Computed values

[r²SCANh] CsLu4Ga3Sn2O15 (space group P3): calculated band gap = 4.16 eV
[DFT-HSE06] ordered Ga0.75Al1.25O3 (space group Cm): calculated band gap = 5.41 eV
[DFT-HSE06] Li2GeSe3 (space group Cc): calculated band gap = 2.27 eV
[DFT-HSE06] Al6WO12 (space group P-1): calculated band gap = 3.57 eV
[DFT-r2SCAN] ScTi2N3 (space group P-3m1): calculated band gap = 0.00 eV
[DFT-HSE06] Si2ON2 (space group Cmc21): calculated band gap = 6.61 eV
[DFT-r2SCAN] Ti3Cr2Ge3 (space group P6_3/mcm): calculated band gap = 0.00 eV
[DFT-HSE06] In2AsP (space group P3m1): calculated band gap = 0.88 eV
[G0W0 with spin-orbit coupling] TlAgI2 (space group I4/mcm): calculated band gap = 2.38 eV
[DFT-r2SCAN] ZrNi2B2C (space group I4/mmm): calculated band gap = 0.00 eV
[DFT-HSE06] B21O24N5 (space group R32): calculated band gap = 6.35 eV
[DFT-HSE06] Cd2AsI (space group P-4m2): calculated band gap = 1.43 eV
[DFT-HSE06] LiMg2AlS4 (space group I-42m): calculated band gap = 4.74 eV
[DFT-r2SCAN] Mg5ZrTa2N8 (space group Cm): calculated band gap = 3.22 eV
[DFT-HSE06] ZnCo3S4 (space group P3m1): calculated band gap = 2.39 eV
[DFT-HSE06] GaSe (space group Pnnm): calculated band gap = 1.73 eV [measured: GaSe (phase not stated): band gap = 2.13 eV]